At the HSE06 level, Pb on Al's site in α-Al2O3 in R-3c (in its lowest form at each charge) (remark: the supercell may bias an open shell's anisotropy; not checked against measurements) shows a change in formation energy at a hydrostatic volume change of -1.5% (charge 0) of 375 meV, a change in formation energy at a hydrostatic volume change of +1.5% (charge 0) of -367 meV, a change in formation energy at -2% biaxial strain in the (001) plane (charge 0) of 988 meV, a change in formation energy at +2% biaxial strain in the (001) plane (charge 0) of -925 meV, a change in formation energy at -1% strain under uniaxial stress along [100] (charge 0) of 168 meV and a change in formation energy at +1% strain under uniaxial stress along [100] (charge 0) of -167 meV.